DFT results

Formula, Symmetry, System, Theory, Remark, Result
tetragonal Al₂O₆Te, "P4₂/mnm, tetragonal", -, hybrid DFT (HSE06), -, volume 10 A^3/atom
monoclinic Cu₂MgS₃SeSi, "Cm, monoclinic", -, hybrid DFT (HSE06), -, theoretical E_gap 2.7 eV
monoclinic Cr₂MnSe₄(20-1) slab, "C2/m, monoclinic", -, r2SCAN+rVV10, -, electron affinity Eea calculated with a semilocal XC functional 4.60 eV; ionisation potential from a semi-local functional 5.21 eV
orthorhombic GeNiSc(210) slab, "Pnma, orthorhombic", spin-paired calculation, DFT (r2SCAN), -, surface energy σ 1.7 J m-2
zircon-type AsO₄Sc, -, -, hybrid DFT (HSE06), -, volume 12 A^3/atom
Pb3Bi2Te2Se4, R-3m, -, hybrid DFT (HSE06), without spin-orbit coupling, theoretical E_gap 0.7 eV
orthorhombic BeCdTe₂, "Pna2₁, orthorhombic", -, DD-RSH-CAM with spin-orbit coupling, -, theoretical E_gap 2.7 eV
Sc2Te3, Fddd, (103) surface, r2SCAN+rVV10, -, surface energy σ 0.5 J m-2
monoclinic GeSbSe, "C2/m, monoclinic", -, r2SCAN+D4, -, ρ 5.28 g/cm³; formation energy with respect to competing phases 62 meV atom⁻¹
monoclinic PSe₄Th₅, "C2/m, monoclinic", -, DFT (r2SCAN), -, bulk modulus B0 105 GPa
cubic MnN₂O₆, "Pa-3, cubic", -, HSE06+D3, the magnetic order is undecided, net magnetic moment μ 0.0 μB/atom
trigonal LiO₆Os₂, "P321, trigonal", -, DFT (r2SCAN), -, theoretical E_gap 0.0 eV